First-principles data

Ca4La2As3O2 (I4/mmm), neutral H interstitial, 44-atom cell, from the pure elements by MACE-MPA-0 (machine-learned potential) => formation energy -0.5 eV
orthorhombic AgCuF3 (Pnma, no. 62), (0 0 1) face, film thickness 11.0 Å by PBEsol => nearest-neighbor distance averaged over all atoms 1.999 angstrom, vertical distance between the film's topmost and bottommost nuclei 10.15 angstrom, shortest interatomic distance 1.841 angstrom
tetragonal MnFe2Al (I4/mmm, no. 139), substitutional In impurity at the Mn site, sublattice concentration 1/8 by PBEsol (remark: doubtful: the moment doesn't fit the electron count, so bands are partly filled on this k-mesh) => total spin moment per cell 0.577 μ_B, largest single-site spin moment (m_max) 2.209 μ_B
RbGaBiH (P3m1), neutral H vacancy, 36-atom cell by r²SCAN+D3(BJ)-ATM (remark: doubtful: the moment doesn't fit the electron count, so bands are partly filled on this k-mesh) => calculated occupied-unoccupied gap 0.000 eV
cubic ZrTaCo4 (F-43m, no. 216), substitutional Al impurity at the Co site, sublattice concentration 1/16 by r²SCAN+rVV10 => density of electronic states g(E) within roughly 0.4 eV on either side of the Fermi level 1.054 states/eV per atom, spin polarization near the Fermi level 1.88 %, total spin moment per cell 17.74 μ_B, largest single-site spin moment (m_max) 1.413 μ_B
tetragonal Hf3Ru2Ga (P4/mmm, no. 123) by rev-vdW-DF2 => density of electronic states g(E) within roughly 0.4 eV on either side of the Fermi level 0.625 states/eV per atom
trigonal CsMgTlCl6 (P312, no. 149) by HSE06 => calculated electronic band gap 3.8 eV
orthorhombic Co2RhNiAgAl5 (Amm2, no. 38) by SCAN => density of electronic states g(E) within roughly 0.4 eV on either side of the Fermi level 0.380 states/eV per atom
tetragonal ZrWO4 (I4_1/amd, no. 141), (1 1 0) face, film thickness 7.0 Å by MS0 (remark: doubtful: it includes the strain energy of another functional's geometry) => surface energy γ 1.0 J/m²
monoclinic TlInF3 (C2/m, no. 12), (0 1 0) face, film thickness 8.7 Å by HSE06 => calculated electronic band gap 3.2 eV
SrCa2Ga2 (I4/mmm), (100) surface, 7.3 Å film by PBEsol => work function φ 2.9 eV
Co5Cu (P-6m2), (11-20) surface, 6.2 Å film by PBEsol => net magnetic moment μ 1.4 μ_B/atom
tetragonal GeSc2Te4 (I-4m2, no. 119), (1 0 0) face, film thickness 5.9 Å by PBEsol => surface energy γ 0.3 J/m²
trigonal In2Al4P5As (P3m1, no. 156), substitutional Sn impurity at the In site (site 1 of 2), dopant: Sn, 25% by PBEsol (remark: doubtful) => calculated largest energy gap near the Fermi level 0.275 eV
rhombohedral CsLaTe2 (R3m, no. 160), substitutional Bi impurity at the Te site (site 1 of 2), sublattice concentration 1/14 by PBEsol+SOC (remark: doubtful: the moment doesn't fit the electron count, so bands are partly filled on this k-mesh) => total spin moment per cell 0.588 μ_B, largest single-site spin moment (m_max) 0.143 μ_B, magnitude of the largest atomic orbital magnetic moment 0.099 μ_B
tetragonal Cs3TlCd2Ti2O8 (P-4, no. 81) by r²SCAN50+SOC => median ħω of optical transitions 11.91 eV